Simulation summary

Task: estimate the LAK result for a 2D form of S4SnZr.
Answer: EA 6.11 eV